Computed values

Crystal & Space group & Functional & Result \\
\hline
As1 Li1 Mn1 & P4/nmm & r2SCAN & ΔH$_f$ -0.71 eV atom⁻¹ \\
Os2 Pt1 & R$\bar{3}$m & a learned potential, on a structure that the potential relaxed and DFT didn't & equilibrium volume V$_0$ from ML force field relaxation only (no DFT relaxation) 14.25 Å3/atom; MLIP formation energy (MLIP-relaxed structure, no DFT relaxation) 0.032 eV atom⁻¹; machine-learned force field energy above the hull of competing phases (MLFF-optimised geometry, not optimised by DFT) 32 meV/atom \\